Computed values

Nb [Im-3m], interstitial Ir
functional: optB86b-vdW on r²SCAN geometries
remark: not checked against measurements
dissolution energy of Ir, referenced to bulk Ir: 2.15 eV

amorphous In-Zn-O with In:Zn = 1:2, O atom (neighbours Zn at 1.97 Å (which has 4 O), Zn at 2.07 Å (5 O), In at 2.08 Å (5 O), In at 2.29 Å (5 O); 2.93 Å from the defect) at an O vacancy (charge 0; the missing O was bonded to 1 In and 3 Zn; nearest metals Zn at 1.7 Å, Zn at 1.8 Å, In at 2.2 Å, Zn at 2.7 Å and In at 3.0 Å), broadening = 1 eV, energy calibrated to expt. ZnO peak
functional: LAK with a full core hole on r²SCAN geometries
remark: not checked against measurements; a learned potential made the glass; it may ionize in a larger cell; includes a lasting rearrangement of the glass
maximum cross-section σ_max of the 1st of 2 O K-edge absorption peaks: 0.56 Mb
maximum cross-section σ_max of O K-edge absorption peak 2 of 2: 0.85 Mb

the reactant complex of the gas-phase protolysis Ni(acac)2 + (CH3)3CNH2 → Ni((CH3)3CNH)(acac) + Hacac, triplet; Hacac: acetylacetone (enol), acac: acetylacetonate
functional: PBE0-D3(BJ)//ωB97X-D3(BJ) (ωB97X-V for some structures)
remark: not checked against measurements; a ground state's spin is unsure
ΔH(298 K) relative to separated reactants: -87.9 kJ/mol

CH3CH2OH adsorbed on Ru(0001) precovered with 2.0 CH2CHCHCH2 per nm², 1.02 nm² cell
functional: rev-vdW-DF2
Bader net charge Q_ads: -0.05 e
ΔΦ (after minus before adsorption): -0.31 eV
highest harmonic vibrational frequency of the adsorbate: 3292 cm^-1

monolayer of WSe2, one impact of a neutral 50 eV Ar atom, incident along the normal, on a line that passes 1.12 Å from Se at the top and 1.16 Å from W 1.7 Å below the top, slab at 0 K
functional: RPBE on r²SCAN geometries
remark: not checked against measurements; a longer run might end differently; one trajectory, not a mean
permanent energy change of the relaxed substrate and any sputtered or scattered species at rest, referenced to the unbombarded substrate and free projectile: 13.29 eV

amorphous phase of In-Ga-Zn-O with 3:1:1 cation stoichiometry, In atom (neighbours O at 2.10, 2.12, 2.16, 2.16, 2.18 and 2.59 Å; nearest metal Zn at 2.90 Å; 2.96 Å from the defect) at interstitial H (charge +1; as a hydroxyl; nearest metals Ga at 2.4 Å, Zn at 2.4 Å, Zn at 2.7 Å, In at 3.0 Å and In at 3.2 Å)
functional: r²SCAN ΔSCF
remark: not checked against measurements; a learned potential made the glass; without the cell's charged background, about 0.2 eV higher per unit of positive charge
In 3d core-level binding energy shift relative to the In average in the defect-free film: -0.17 eV

transition state of the gas-phase protolysis Cu(P(CH3)3)Cp + CH3OH → Cu(P(CH3)3)(CH3O) + CpH, S = 0 pathway
functional: ωB97X-D3(BJ)
forming H–C bond length: 1.28 angstrom
forming-bond H-C Mayer BO: 0.61

wurtzite Al0.67Sc0.33N(0001) film sandwiched between Ti-terminated TiN(111) electrodes under short-circuit conditions, 8 cation planes thick, ordered alloy with zigzag chains of the rarer cation, rock-salt TiN strained to fit the film, abrupt single-domain model, with 1/3 H added for each outermost cation at its top interface, polarized toward the top interface
functional: RPBE on r²SCAN+rVV10 geometries
remark: the same calculation in HSE06 missed its lab check; the electrode is strained by up to 5.6%
φBn at the interface where P points from the electrode into the film: 0.62 eV
Schottky barrier for electrons ΦBn (P toward the contact): 1.34 eV
EF − EV at the interface that the polarisation points away from: 2.41 eV
hole barrier height for polarization directed toward the interface: 1.69 eV

2H-MoSe2 (P63/mmc) containing 2.0×10²¹ cm⁻³ substitutional Sb_Se defects (6.25% of Se sites), bulk layered structure, periodically repeated neutral impurities, r2SCAN+rVV10 lattice of the pure host, spin-orbit coupling not included
functional: TASK on r²SCAN+rVV10 geometries
remark: not checked against measurements; the sampled k-points may miss some valleys
εv − εF for the undoped host with a jellium background at matched hole concentration: 0.479 eV

ferroelectric lithium metaniobate [R3c], Pt atom occupying a Li lattice site, under the most favourable growth conditions for the dopant, Δμ_Pt = 0 eV and Δμ_Li = -3.24 eV relative to the elemental phases
functional: r²SCAN with HSE06 band edges
remark: not checked against measurements
formation energy in the +3 charge state with the Fermi level at the valence band maximum: -7.07 eV
formation energy in the +2 charge state with the Fermi level at the valence band maximum: -3.68 eV
formation energy in the +1 charge state with the Fermi level at the valence band maximum: -0.46 eV
formation energy in the 0 charge state with the Fermi level at the valence band maximum: 3.29 eV
formation energy in the -1 charge state with the Fermi level at the valence band maximum: 6.27 eV
formation energy in the -2 charge state with the Fermi level at the valence band maximum: 11.10 eV

c-elemental silicon, defect pair of a substitutional Pt dopant and Na at an interstitial site, most stable geometry for each charge state
functional: HSE06 hybrid DFT
remark: the spin is unsure
relaxation volume in charge state 0: 12.7 Å3
biaxial strain coefficient of the defect formation energy ((001) plane, tensile positive), lowest value over all orientations, charge state 0: -215 meV/%
(dE_f/dε_∥)_max over orientations, (001) biaxial strain, tension positive, q = 0: -39 meV/%
minimum ∂E_form/∂ε over orientations, uniaxial tension along [110] with lateral relaxation, charge state 0: -134 meV/%
dE_f/dε for uniaxial stress ∥ [110] (ε > 0 in tension, q = 0, max. over orientations): -18 meV/%

gaseous GeMeF3, name: trifluoro(methyl)germane
functional: binary-encounter-Bethe (BEB) theory on G0W0 levels//ωB97X-D3(BJ)
remark: not checked against measurements
total electron-impact ionization cross section at 15 eV: 0.0737 Å²
total electron-impact ionization cross section at 20 eV: 1.48 Å²
total electron-impact ionization cross section at 30 eV: 4.36 Å²
total electron-impact ionization cross section at 50 eV: 7.30 Å²
total electron-impact ionization cross section at 70 eV: 8.41 Å²
total electron-impact ionization cross section at 100 eV: 8.78 Å²

tetragonal rutile tin(IV) oxide, Fe at an interstitial site, 1 × 10^20 defects per cm^3, each with charge +2 and 4 unpaired electrons, no scattering by free carriers, mean over crystal directions
functional: r²SCAN + T-matrix and Boltzmann transport
remark: this method missed its lab check on dopants that give free carriers; the defect's scattering is probably a little low; leaves out scattering by the defect's spin or reorientation
phonon thermal conductivity at 200 K: 44.5 W/(m·K)
phonon thermal conductivity at 400 K: 23.9 W/(m·K)
phonon thermal conductivity at 600 K: 16.5 W/(m·K)

4H-SiC [P63mc], Mg on Si's site next to interstitial C, on the quasi-cubic site of Si, net spin 0 μB at charge +2 and 1 μB at charge +1, in a metastable form at charge +2
functional: HISS
remark: it has rearranged away from the named sites; the same atoms are lower as another defect; such values missed their lab check
Franck–Condon shift dFC in charge state +2, from the geometry of charge state +1: 0.60 eV
HR factor, q = +2, starting at the q = +1 geometry: 8.8
1D effective phonon energy ħΩ, charge +2, +2/+1 CCD: 64 meV
Franck–Condon shift dFC in charge state +1, from the geometry of charge state +2: 0.60 eV
HR factor, q = +1, starting at the q = +2 geometry: 8.9
1D effective phonon energy ħΩ, charge +1, +2/+1 CCD: 62 meV

ordered In0.5Al0.5P [P-4m2], Sn atom occupying an In lattice site
functional: HSE06 hybrid DFT
remark: a lower state may be missing; a further charge may be stable; this method missed its lab check
q_max (stable charge states): 1 e

W on Hf's site near the interface of monoclinic HfO2(001) on amorphous SiO2, distance from interface 2 into m-HfO2: 1.1 Å, site bonded to 7 oxygen atoms
functional: HSE06 hybrid DFT
remark: one site in one model; this method missed its lab check
effective correlation energy U for defect charge q = +1: 0.65 eV
effective correlation energy U for defect charge q = 0: 1.37 eV